We ran r²SCAN on Hf3Nb5Ru4 (I4/mmm, no. 139) and found that its electronic density of states near the Fermi level (within about 0.4 eV) is 0.709 states/eV per atom.

We ran r²SCAN on K3RbCu2Sb2 (Pm) and found that its effective mass of electrons is 0.41 m0.

When CoPt (P4/nmm, no. 129) is calculated with LDA+SOC, the calculated band gap is 0.0 eV. In the lab, CoPt (phase not stated) shows a band gap of 0 eV (metallic, no gap).

When AsCuIn2Se2 (I-4m2, no. 119) is calculated with PBEsol+SOC (remark: doubtful: it includes the strain energy of another functional's geometry), the ΔHf is -0.3 eV/atom.

When Ag2AlBS4 (I-4, no. 82) is calculated with GW (G₀W₀@r2SCAN), the calculated min. direct gap is 3.434 eV.

When CaMoO6Pb2 (C2/m, no. 12) (on the lattice of Ba2CaMoO6) is calculated with HSE, the ⟨dNN⟩ is 2.082 Å and the mean Pb-site bond distance (CN = 12) is 2.993 Å.

We ran r²SCAN on CdMgSe2 (P-4m2, no. 115) (-0.75% biaxial strain in the (100) plane) and found that its length of lattice vector c is 11.95 Å, its volumetric mass density is 4.476 g/cm^3, its ⟨dNN⟩ is 2.598 Å, its minimum first-shell distance around Mg is 2.567 Å, its d_max from Mg to its first coordination shell is 2.580 Å and its ε⊥ (normal to the (100) plane) is 0.733 %.

We ran GGA-PBEsol on Al3GaS4Te2 (Cm) and found that its static relative permittivity is 9.

We ran PET-MAD-S 1.6 (machine-learned potential) on K2SnSrTe4 (I-42m, no. 121) and found that its volume per atom is 37 Å3/atom.

We ran r²SCAN on Br5NbRb2Se (I4mm, no. 107) and found that its ΔHf is -1.6 eV/atom.

We ran BEEF-vdW on L12 CrPt3 (Pm-3m) (remark: without LO-TO splitting) and found that its highest Γ-point phonon frequency is 189 cm-1.

When SrCrO4 (strontium chromate) (I41/amd, no. 141) is calculated with GGA-PBEsol (remark: doubtful), the hole eff. mass (directional harmonic avg.) is 5.130 m0.